detailed balance with unit sticking on r²SCAN+rVV10//rev-vdW-DF2 run on AlH2(iPr-amd) adsorbed on Al/Cu-terminated η2-CuAl(001) (axes b < c < a), iPr-amd: N,N'-diisopropylacetamidinate (remark: the same calculation in rev-vdW-DF2 missed its lab check on binding energies) finished: log10(kd/s⁻¹) for desorption at 200 °C = -6.2, log10(kd/s⁻¹) for desorption at 300 °C = -1.7, log10(kd/s⁻¹) for desorption at 400 °C = 1.5
detailed balance with unit sticking on r²SCAN+rVV10//rev-vdW-DF2 run on surface-bound Ni(PF3)4 on silicon-terminated NiSi2(111) (remark: the same calculation in rev-vdW-DF2 missed its lab check on binding energies) finished: log10(kd/s⁻¹) for desorption at 200 °C = 11.6, log10(kd/s⁻¹) for desorption at 300 °C = 12.4, log10(kd/s⁻¹) for desorption at 400 °C = 13.0
detailed balance with unit sticking on rev-vdW-DF2 run on Al(C2H5)2Cp adsorbed on Al-terminated D023-ZrAl3(110) (remark: this method missed its lab check on binding energies; some starts fell apart, so it may be short-lived) finished: log10(kd/s⁻¹) for desorption at 200 °C = 4.0, log10(kd/s⁻¹) for desorption at 300 °C = 6.6, log10(kd/s⁻¹) for desorption at 400 °C = 8.4
detailed balance with unit sticking on rev-vdW-DF2 run on adsorbed BHF2 on Pt(111) (remark: this method missed its lab check on binding energies; some starts fell apart, so it may be short-lived) finished: log10(kd/s⁻¹) for desorption at 200 °C = 13.8, log10(kd/s⁻¹) for desorption at 300 °C = 13.8, log10(kd/s⁻¹) for desorption at 400 °C = 13.7
detailed balance with unit sticking on rev-vdW-DF2 run on ScCp3 adsorbed on Sc/Si-terminated ScSi(010) (axes c < a < b) (remark: this method missed its lab check on binding energies; an adsorbate's ring lies on the surface, and has nearly left its metal) finished: log10(kd/s⁻¹) for desorption at 200 °C = -3.0, log10(kd/s⁻¹) for desorption at 300 °C = 0.7, log10(kd/s⁻¹) for desorption at 400 °C = 3.2
detailed balance with unit sticking on rev-vdW-DF2 run on cyclo[CH(CH2CH3)CH2CH2CH2CH2](ads) on Ni2Al3(10-11), Al-terminated (remark: this method missed its lab check on binding energies) finished: log10(kd/s⁻¹) for desorption at 200 °C = 10.7, log10(kd/s⁻¹) for desorption at 300 °C = 11.7, log10(kd/s⁻¹) for desorption at 400 °C = 12.3
detailed balance with unit sticking on r²SCAN+rVV10//rev-vdW-DF2 run on AlH3 on the Al/Ru-terminated (110) surface of RuAl (remark: the same calculation in rev-vdW-DF2 missed its lab check on binding energies; the slab's lower magnetic state isn't used) finished: log10(kd/s⁻¹) for desorption at 200 °C = -30.0, log10(kd/s⁻¹) for desorption at 300 °C = -22.1, log10(kd/s⁻¹) for desorption at 400 °C = -16.5
detailed balance with unit sticking on r²SCAN+rVV10//rev-vdW-DF2 run on SiF3CH3 adsorbed on Si-terminated ZrSi2(021) (c < a < b) (remark: the same calculation in rev-vdW-DF2 missed its lab check on binding energies) finished: log10(kd/s⁻¹) for desorption at 200 °C = 12.6, log10(kd/s⁻¹) for desorption at 300 °C = 13.0, log10(kd/s⁻¹) for desorption at 400 °C = 13.2
detailed balance with unit sticking on rev-vdW-DF2 run on adsorbed CH2CHCHCH2 on Ir(100) (remark: this method missed its lab check on binding energies) finished: log10(kd/s⁻¹) for desorption at 200 °C = -13.5, log10(kd/s⁻¹) for desorption at 300 °C = -8.0, log10(kd/s⁻¹) for desorption at 400 °C = -4.1
detailed balance with unit sticking on RPBE//rev-vdW-DF2 run on CHCCHCCO adsorbed on Rh(100) (remark: the same calculation in rev-vdW-DF2 missed its lab check on binding energies) finished: log10(kd/s⁻¹) for desorption at 200 °C = -25.0, log10(kd/s⁻¹) for desorption at 300 °C = -17.1, log10(kd/s⁻¹) for desorption at 400 °C = -11.6
detailed balance with unit sticking on optB88-vdW//rev-vdW-DF2 run on SiI3N(CH3)2 adsorbed on Si/Ti-terminated Ti5Si3(0001) (remark: the same calculation in rev-vdW-DF2 missed its lab check on binding energies; the program warned about an electronic state) finished: log10(kd/s⁻¹) for desorption at 200 °C = -1.6, log10(kd/s⁻¹) for desorption at 300 °C = 2.0, log10(kd/s⁻¹) for desorption at 400 °C = 4.5
detailed balance with unit sticking on r²SCAN+rVV10//rev-vdW-DF2 run on Al(Me-amd)(C2H5)2 adsorbed on Al-terminated NiAl(100), Me-amd: N,N'-dimethylacetamidinate (remark: the same calculation in rev-vdW-DF2 missed its lab check on binding energies; a bond is so stretched that an adsorbate may be little more than its pieces) finished: log10(kd/s⁻¹) for desorption at 200 °C = -14.7, log10(kd/s⁻¹) for desorption at 300 °C = -8.2, log10(kd/s⁻¹) for desorption at 400 °C = -3.7